Au7Al5 (C2/m); r²SCAN; real dielectric function ε_1(633 nm) -11; imaginary part of the dielectric constant at a wavelength of 633 nm 26